Q: What does PET-MAD-S 1.6 (machine-learned potential) give for Co2SbAsO2 [P21, no. 4]?
A: The arithmetic mean of the Voigt and Reuss shear moduli is 82.94 GPa, the modulus of elasticity (Hill average) is 207.5 GPa, the Voigt-Reuss-Hill Poisson ratio ν_VRH is 0.251, the longitudinal wave velocity of the polycrystalline aggregate is 5.700 km/s, the polycrystalline transverse sound velocity is 3.288 km/s and the θD from the mean sound velocity is 468.3 K.

Q: What does DFT (LDA) give for ScAgZnAl [F-43m, no. 216]?
A: The formation energy from the elements is -0.41 eV/atom.